First-principles data

## F4 Sn1 Sr1 (space group P4/nmm), p-type transport
r2SCAN+SOC results
Seebeck coefficient α for a doping density of 1e+18/cm³ at 600 K: 796 uV/K
Seebeck coefficient α for a doping density of 1e+19/cm³ at 600 K: 598 uV/K
Seebeck coefficient α for a doping density of 1e+20/cm³ at 600 K: 399 uV/K
Seebeck coefficient α for a doping density of 1e+21/cm³ at 600 K: 200 uV/K

## Sr3WO6 (space group Cc), holes
hybrid DFT (HSE06) results
remark: The holes are so heavy that they may hop rather than move in bands, which the calculation assumes
Seebeck coefficient α for a doping density of 1e+18/cm³ at 600 K: 787 uV/K
Seebeck coefficient α for a doping density of 1e+19/cm³ at 600 K: 588 uV/K
Seebeck coefficient α for a doping density of 1e+20/cm³ at 600 K: 390 uV/K
Seebeck coefficient α for a doping density of 1e+21/cm³ at 600 K: 193 uV/K

## ordered Ba₀.₅Sr₀.₅Hf₀.₅Zr₀.₅O₃ (space group P2₁), conduction electrons
HSE06+SOC results
Seebeck coefficient α for a doping density of 1e+18/cm³ at 600 K: -604 uV/K
Seebeck coefficient α for a doping density of 1e+19/cm³ at 600 K: -408 uV/K
Seebeck coefficient α for a doping density of 1e+20/cm³ at 600 K: -228 uV/K
Seebeck coefficient α for a doping density of 1e+21/cm³ at 600 K: -95 uV/K

## F6 Li2 Pd1 (space group P4₂/mnm), conduction electrons
r2SCAN+SOC results
Seebeck coefficient α for a doping density of 1e+18/cm³ at 600 K: -834 uV/K
Seebeck coefficient α for a doping density of 1e+19/cm³ at 600 K: -636 uV/K
Seebeck coefficient α for a doping density of 1e+20/cm³ at 600 K: -437 uV/K
Seebeck coefficient α for a doping density of 1e+21/cm³ at 600 K: -236 uV/K

## BaSi7P10 (space group P1), holes
HSE06+SOC results
Seebeck coefficient α for a doping density of 1e+18/cm³ at 600 K: 666 uV/K
Seebeck coefficient α for a doping density of 1e+19/cm³ at 600 K: 468 uV/K
Seebeck coefficient α for a doping density of 1e+20/cm³ at 600 K: 272 uV/K
Seebeck coefficient α for a doping density of 1e+21/cm³ at 600 K: 84 uV/K

## Sr(ClO₄)₂·4H₂O (space group P1̄), conduction electrons
r2SCAN+SOC results
Seebeck coefficient α for a doping density of 1e+18/cm³ at 600 K: -511 uV/K
Seebeck coefficient α for a doping density of 1e+19/cm³ at 600 K: -315 uV/K
Seebeck coefficient α for a doping density of 1e+20/cm³ at 600 K: -138 uV/K

## Bi1 La1 O6 Sr2 (space group R3̄), p-type transport
HSE06+SOC results
Seebeck coefficient α for a doping density of 1e+18/cm³ at 600 K: 796 uV/K
Seebeck coefficient α for a doping density of 1e+19/cm³ at 600 K: 598 uV/K
Seebeck coefficient α for a doping density of 1e+20/cm³ at 600 K: 400 uV/K
Seebeck coefficient α for a doping density of 1e+21/cm³ at 600 K: 210 uV/K

## Na3AgO2 (space group Ibam), electrons
HSE06+SOC results
Seebeck coefficient α for a doping density of 1e+18/cm³ at 600 K: -530 uV/K
Seebeck coefficient α for a doping density of 1e+19/cm³ at 600 K: -334 uV/K
Seebeck coefficient α for a doping density of 1e+20/cm³ at 600 K: -152 uV/K

## Nb1 Ni1 Te5 (space group Cmcm), conduction electrons
r2SCAN+SOC results
remark: The undoped crystal's own electrons and holes change the coefficient by 10 μV/K or more up to 10²⁰ per cm³ at 300 K, up to 10²¹ at 600 K and up to 10²¹ at 900 K, and the second set's often at heavier doping and lower temperature too. Those values hang on the overlap, and on giving electrons and holes the same relaxation time. r2SCAN can close a real gap. HSE06 gives these bands no gap
Seebeck coefficient α for a doping density of 1e+18/cm³ at 600 K: 0 uV/K
Seebeck coefficient α for a doping density of 1e+19/cm³ at 600 K: 0 uV/K
Seebeck coefficient α for a doping density of 1e+20/cm³ at 600 K: 0 uV/K
Seebeck coefficient α for a doping density of 1e+21/cm³ at 600 K: -2 uV/K

## strontium pyrotantalate (space group Fd3̄m), p-type transport
r2SCAN+SOC results
Seebeck coefficient α for a doping density of 1e+18/cm³ at 600 K: 758 uV/K
Seebeck coefficient α for a doping density of 1e+19/cm³ at 600 K: 560 uV/K
Seebeck coefficient α for a doping density of 1e+20/cm³ at 600 K: 363 uV/K
Seebeck coefficient α for a doping density of 1e+21/cm³ at 600 K: 174 uV/K

## fergusonite yttrium orthoniobate (space group C2/c), p-type transport
r2SCAN+SOC results
Seebeck coefficient α for a doping density of 1e+18/cm³ at 600 K: 740 uV/K
Seebeck coefficient α for a doping density of 1e+19/cm³ at 600 K: 542 uV/K
Seebeck coefficient α for a doping density of 1e+20/cm³ at 600 K: 346 uV/K
Seebeck coefficient α for a doping density of 1e+21/cm³ at 600 K: 172 uV/K

## Ba3 Ca1 O6 Pd1 (space group R3̄c), conduction electrons
HSE06+SOC results
remark: The electrons are so heavy that they may hop rather than move in bands, which the calculation assumes
Seebeck coefficient α for a doping density of 1e+18/cm³ at 600 K: -812 uV/K
Seebeck coefficient α for a doping density of 1e+19/cm³ at 600 K: -613 uV/K
Seebeck coefficient α for a doping density of 1e+20/cm³ at 600 K: -415 uV/K
Seebeck coefficient α for a doping density of 1e+21/cm³ at 600 K: -216 uV/K

## Au2 Cs2 S4 Sn1 (space group Fddd), conduction electrons
HSE06+SOC results
Seebeck coefficient α for a doping density of 1e+18/cm³ at 600 K: -472 uV/K
Seebeck coefficient α for a doping density of 1e+19/cm³ at 600 K: -279 uV/K
Seebeck coefficient α for a doping density of 1e+20/cm³ at 600 K: -122 uV/K
Seebeck coefficient α for a doping density of 1e+21/cm³ at 600 K: -53 uV/K

## Ag2In2TeS3 (space group C2), electrons
r2SCAN+SOC results
remark: The undoped crystal's own electrons and holes change the coefficient by 10 μV/K or more up to 10¹⁸ per cm³ at 900 K, and the second set's often at heavier doping and lower temperature too. Those values hang on the gap, and on giving electrons and holes the same relaxation time. r2SCAN usually makes a gap too narrow. HSE06 gives these bands a gap of 1.29 eV
Seebeck coefficient α for a doping density of 1e+18/cm³ at 600 K: -320 uV/K
Seebeck coefficient α for a doping density of 1e+19/cm³ at 600 K: -145 uV/K
Seebeck coefficient α for a doping density of 1e+20/cm³ at 600 K: -49 uV/K

## In1 S3 Y1 (space group P2₁/m), p-type transport
r2SCAN+SOC results
Seebeck coefficient α for a doping density of 1e+18/cm³ at 600 K: 694 uV/K
Seebeck coefficient α for a doping density of 1e+19/cm³ at 600 K: 496 uV/K
Seebeck coefficient α for a doping density of 1e+20/cm³ at 600 K: 301 uV/K
Seebeck coefficient α for a doping density of 1e+21/cm³ at 600 K: 128 uV/K

## ordered CdTe₀.₇₅S₀.₂₅ (space group Pmm2), conduction electrons
HSE06+SOC results
Seebeck coefficient α for a doping density of 1e+18/cm³ at 600 K: -310 uV/K
Seebeck coefficient α for a doping density of 1e+19/cm³ at 600 K: -137 uV/K
Seebeck coefficient α for a doping density of 1e+20/cm³ at 600 K: -43 uV/K

## C₁₆H₁₁Cl₄CsO₆ (space group P1̄), conduction electrons
r2SCAN+SOC results
Seebeck coefficient α for a doping density of 1e+18/cm³ at 600 K: -721 uV/K
Seebeck coefficient α for a doping density of 1e+19/cm³ at 600 K: -523 uV/K
Seebeck coefficient α for a doping density of 1e+20/cm³ at 600 K: -325 uV/K
Seebeck coefficient α for a doping density of 1e+21/cm³ at 600 K: -130 uV/K

## Al1 Ca6 N5 (space group P6₃/mcm), conduction electrons
HSE06+SOC results
Seebeck coefficient α for a doping density of 1e+18/cm³ at 600 K: -462 uV/K
Seebeck coefficient α for a doping density of 1e+19/cm³ at 600 K: -268 uV/K
Seebeck coefficient α for a doping density of 1e+20/cm³ at 600 K: -107 uV/K

## bismuth copper oxytelluride (space group P4/nmm), conduction electrons
r2SCAN+SOC results
remark: The undoped crystal's own electrons and holes change the coefficient by 10 μV/K or more up to 10²⁰ per cm³ at 300 K, up to 10²⁰ at 600 K and up to 10²¹ at 900 K, and the second set's often at heavier doping and lower temperature too. Those values, of which some even have their sign reversed, hang on the overlap, and on giving electrons and holes the same relaxation time. r2SCAN can close a real gap. HSE06 gives these bands a gap of 0.20 eV
Seebeck coefficient α for a doping density of 1e+18/cm³ at 600 K: -12 uV/K
Seebeck coefficient α for a doping density of 1e+19/cm³ at 600 K: -17 uV/K
Seebeck coefficient α for a doping density of 1e+20/cm³ at 600 K: -66 uV/K
Seebeck coefficient α for a doping density of 1e+21/cm³ at 600 K: -74 uV/K

## Ir1 O6 Sc3 (space group R3̄), p-type transport
r2SCAN+SOC results
remark: The holes are so heavy that they may hop rather than move in bands, which the calculation assumes
Seebeck coefficient α for a doping density of 1e+18/cm³ at 600 K: 827 uV/K
Seebeck coefficient α for a doping density of 1e+19/cm³ at 600 K: 629 uV/K
Seebeck coefficient α for a doping density of 1e+20/cm³ at 600 K: 430 uV/K
Seebeck coefficient α for a doping density of 1e+21/cm³ at 600 K: 228 uV/K

## Cd1 Sn1 Te4 Tl2 (space group I4̄2m), p-type transport
r2SCAN+SOC results
remark: The undoped crystal's own electrons and holes change the coefficient by 10 μV/K or more up to 10¹⁸ per cm³ at 600 K and up to 10¹⁹ at 900 K, and the second set's often at heavier doping and lower temperature too. Those values, of which some even have their sign reversed, hang on the gap, and on giving electrons and holes the same relaxation time. r2SCAN usually makes a gap too narrow. HSE06 gives these bands a gap of 0.68 eV
Seebeck coefficient α for a doping density of 1e+18/cm³ at 600 K: 324 uV/K
Seebeck coefficient α for a doping density of 1e+19/cm³ at 600 K: 300 uV/K
Seebeck coefficient α for a doping density of 1e+20/cm³ at 600 K: 129 uV/K
Seebeck coefficient α for a doping density of 1e+21/cm³ at 600 K: 60 uV/K

## orthorhombic AISe, conduction electrons
r2SCAN+SOC results
remark: The undoped crystal's own electrons and holes change the coefficient by 10 μV/K or more up to 10¹⁸ per cm³ at 900 K, and the second set's often at heavier doping and lower temperature too. Those values hang on the gap, and on giving electrons and holes the same relaxation time. r2SCAN usually makes a gap too narrow. HSE06 gives these bands a gap of 0.99 eV
Seebeck coefficient α for a doping density of 1e+18/cm³ at 600 K: -263 uV/K
Seebeck coefficient α for a doping density of 1e+19/cm³ at 600 K: -110 uV/K

## gamma-tungstia, p-type transport
r2SCAN+SOC results
Seebeck coefficient α for a doping density of 1e+18/cm³ at 600 K: 822 uV/K
Seebeck coefficient α for a doping density of 1e+19/cm³ at 600 K: 624 uV/K
Seebeck coefficient α for a doping density of 1e+20/cm³ at 600 K: 426 uV/K
Seebeck coefficient α for a doping density of 1e+21/cm³ at 600 K: 234 uV/K

## bismuth tungsten oxide (space group C2/m), p-type transport
HSE06+SOC results
Seebeck coefficient α for a doping density of 1e+18/cm³ at 600 K: 738 uV/K
Seebeck coefficient α for a doping density of 1e+19/cm³ at 600 K: 539 uV/K
Seebeck coefficient α for a doping density of 1e+20/cm³ at 600 K: 341 uV/K
Seebeck coefficient α for a doping density of 1e+21/cm³ at 600 K: 147 uV/K

## ordered MgSe₀.₇₅S₀.₂₅ (space group Pmn2₁), p-type transport
r2SCAN+SOC results
Seebeck coefficient α for a doping density of 1e+18/cm³ at 600 K: 688 uV/K
Seebeck coefficient α for a doping density of 1e+19/cm³ at 600 K: 490 uV/K
Seebeck coefficient α for a doping density of 1e+20/cm³ at 600 K: 297 uV/K
Seebeck coefficient α for a doping density of 1e+21/cm³ at 600 K: 126 uV/K

## Ag3 P7 Sn1 (space group P2₁/m), p-type transport
HSE06+SOC results
Seebeck coefficient α for a doping density of 1e+18/cm³ at 600 K: 617 uV/K
Seebeck coefficient α for a doping density of 1e+19/cm³ at 600 K: 419 uV/K
Seebeck coefficient α for a doping density of 1e+20/cm³ at 600 K: 231 uV/K
Seebeck coefficient α for a doping density of 1e+21/cm³ at 600 K: 85 uV/K

## LiH₂C₅O₄ (space group P1̄), conduction electrons
HSE06+SOC results
remark: The electrons are so heavy that they may hop rather than move in bands, which the calculation assumes
Seebeck coefficient α for a doping density of 1e+18/cm³ at 600 K: -753 uV/K
Seebeck coefficient α for a doping density of 1e+19/cm³ at 600 K: -555 uV/K
Seebeck coefficient α for a doping density of 1e+20/cm³ at 600 K: -356 uV/K
Seebeck coefficient α for a doping density of 1e+21/cm³ at 600 K: -149 uV/K

## Pt2 Sc1 Si1 (space group Cmcm), p-type transport
r2SCAN+SOC results
remark: The undoped crystal's own electrons and holes change the coefficient by 10 μV/K or more up to 10²¹ per cm³ at 300 K, up to 10²¹ at 600 K and up to 10²¹ at 900 K, and the second set's often at heavier doping and lower temperature too. Those values hang on the overlap, and on giving electrons and holes the same relaxation time
Seebeck coefficient α for a doping density of 1e+18/cm³ at 600 K: 6 uV/K
Seebeck coefficient α for a doping density of 1e+19/cm³ at 600 K: 6 uV/K
Seebeck coefficient α for a doping density of 1e+20/cm³ at 600 K: 6 uV/K
Seebeck coefficient α for a doping density of 1e+21/cm³ at 600 K: 5 uV/K

## PbS3 (space group P21/m), holes
HSE06+SOC results
Seebeck coefficient α for a doping density of 1e+18/cm³ at 600 K: 470 uV/K
Seebeck coefficient α for a doping density of 1e+19/cm³ at 600 K: 285 uV/K
Seebeck coefficient α for a doping density of 1e+20/cm³ at 600 K: 119 uV/K
Seebeck coefficient α for a doping density of 1e+21/cm³ at 600 K: 55 uV/K

## Ag1 Hg2 In1 S4 (space group I4̄2m), conduction electrons
r2SCAN+SOC results
remark: The undoped crystal's own electrons and holes change the coefficient by 10 μV/K or more up to 10¹⁸ per cm³ at 600 K and up to 10¹⁹ at 900 K, and the second set's often at heavier doping and lower temperature too. Those values hang on the gap, and on giving electrons and holes the same relaxation time. r2SCAN usually makes a gap too narrow. HSE06 gives these bands a gap of 0.90 eV
Seebeck coefficient α for a doping density of 1e+18/cm³ at 600 K: -185 uV/K
Seebeck coefficient α for a doping density of 1e+19/cm³ at 600 K: -105 uV/K

## As3 In5 S3 (space group Pmm2), p-type transport
r2SCAN+SOC results
remark: The undoped crystal's own electrons and holes change the coefficient by 10 μV/K or more up to 10¹⁸ per cm³ at 900 K, and the second set's often at heavier doping and lower temperature too. Those values hang on the gap, and on giving electrons and holes the same relaxation time. r2SCAN usually makes a gap too narrow. HSE06 gives these bands a gap of 0.98 eV
Seebeck coefficient α for a doping density of 1e+18/cm³ at 600 K: 501 uV/K
Seebeck coefficient α for a doping density of 1e+19/cm³ at 600 K: 305 uV/K
Seebeck coefficient α for a doping density of 1e+20/cm³ at 600 K: 119 uV/K
Seebeck coefficient α for a doping density of 1e+21/cm³ at 600 K: 55 uV/K

## Rb3ScF6 (space group Fm-3m), electrons
r2SCAN+SOC results
Seebeck coefficient α for a doping density of 1e+18/cm³ at 600 K: -502 uV/K
Seebeck coefficient α for a doping density of 1e+19/cm³ at 600 K: -306 uV/K
Seebeck coefficient α for a doping density of 1e+20/cm³ at 600 K: -129 uV/K